α-cristobalite SiO2(101) slab bearing 4.9 single silanols (≡Si-OH) per square nanometer of surface, band of the bend of OH bonded to Si (the 3rd highest in wavenumber of 3 such; 3 modes per cell) at the reacting site after the step O-H* + Hf(OMe)4 → O-Hf(OMe)3* + MeOH, in-plane cell area of 1.6 nm²; r2SCAN+rVV10 (remark: not checked against measurements; the product may have lower forms); integrated IR absorption intensity per cell, polarised along the surface normal 120 km/mol
otherwise bare Si(001)-2×1, band of the Ge-H stretch of GeH bonded to Ge and two Si (one mode per cell) at the reacting site before the step Cl* + H* → HCl(g) (at the two atoms of one dimer (Ge-Cl and Ge-H)), in-plane cell area of 2.4 nm²; r2SCAN+rVV10 (remark: not checked against measurements; this method's intensities are noisy on Si and Ge, and weak ones by twofold or more); integrated IR absorption intensity per cell, polarised along the surface normal 14 km/mol